First-principles data

Within DFT (r2SCAN), an O atom (bonded to 1 In, 1 Ga and 1 Zn; 2.89 Å from the defect) at interstitial H (charge -1; as H on metal; nearest metals Zn at 1.8 Å, In at 2.0 Å, Ga at 2.8 Å, Ga at 3.1 Å and In at 3.2 Å) in amorphous InGaZnO4 (remark: not checked against measurements; a learned potential made the glass; usually not the lowest form at this charge; without the cell's charged background, about 0.2 eV higher per unit of positive charge; with the core hole its sign may differ) is found to have an initial-state O 1s core-level shift (CLS) from the mean O binding energy in the defect-free film of 0.02 eV and a ΔEB(O 1s, initial state) with respect to the same site in the defect-free cell of 0.17 eV.